compound & system & theory & remark & result \\
\hline
clean (100) surface of germanium with p(2×2) ordering of buckled dimers & N atom (in C2H6N; bonded to 2 C, and to Ge of the surface) of the adsorbed product of the step Ta(NMe2)5 → Ta(NMe2)4* + NMe2*, surface coverage 0.78 nm⁻² & PBEsol ΔSCF on r2SCAN+rVV10 geometries & its lab check passed, but had no case like this; the product may have lower forms & N 1s core-level binding energy (CLBE, from the surface's pre-adsorption vacuum level, aligned to one measured peak) 402.94 eV \\
GaN(0001), with NH2 on three in four of the top Ga atoms and NH3 on the rest & surface N atom (bonded to 3 H and Ga; donating 2 H bonds to N, donating an H bond to O; 0.1 Å below the adsorbate-free surface's top heavy atom) beside reacted HCOOH (split into CHO2 (with no bond to the surface) and H (on N)), coverage 0.95 per nm² & HSE06 ΔSCF on r2SCAN+rVV10 geometries & its lab check passed, but had no case like this; the slab has an unscreened polarization field; the slab's own field lowers the top's lines by roughly 0.2 eV against the substrate's; other products may be lower & N 1s core-level binding energy (CLBE, from the surface's pre-adsorption vacuum level, aligned to one measured peak) 403.27 eV; N 1s relative binding energy (substrate line set to zero) 2.23 eV \\